Q: What does r²SCAN give for InGaSeTe (Fmmm, #69) (+2.25% biaxial strain parallel to (001)) (remark: doubtful: the gap is so narrow that the bands may be crossed or inverted)?
A: The computed bandgap energy is 0.04 eV.

Q: What does HSE06@PBE give for InGa3Al2N6 (R3, #146) (+3% biaxial strain parallel to (0001))?
A: The computed bandgap energy is 2.77 eV.

Q: What does LAK give for InAl3N4 (Cm) (+3% uniaxial strain along [010], other dimensions held)?
A: The computed bandgap energy is 3.12 eV.

Q: What does LDA give for Ag6Cu6Sn3Sb (Pmm2) (-4.5% biaxial strain in the (001) plane)?
A: The computed bandgap energy is 0.00 eV.

Q: What does HSE06@PBE give for Ga2SeS (R3m)?
A: The computed bandgap energy is 2.07 eV.

Task: estimate the HSE06 result for Mg2TiSiO6 (R3, #146).
Answer: computed bandgap energy 5.06 eV

Task: estimate the HSE06@PBE result for LiBaGaF6 (P-31c, #163).
Answer: computed bandgap energy 8.35 eV

Task: estimate the HSE06@PBE result for Li2TaNbO6 (R3, #146) (-2.25% biaxial strain parallel to (11-20)).
Answer: computed bandgap energy 5.53 eV

Task: estimate the LDA result for Ga4AlP5 (I-4m2, #119).
Answer: computed bandgap energy 1.41 eV

In the lab, WS2 (2H, P63/mmc) at ambient pressure shows a band gap of 1.3 eV (bulk).
Task: estimate the GFN1-xTB (tight binding) result for 2H-WS2 (under 0.5 GPa pressure).
Answer: computed bandgap energy 1.81 eV

Task: estimate the PBEsol result for Rb5NaSe3 (P-62m, #189).
Answer: computed bandgap energy 1.08 eV

Task: estimate the PBE0@PBE result for PbSn2O3 (P4/nmm) (+0.75% uniaxial strain along [001]).
Answer: computed bandgap energy 1.52 eV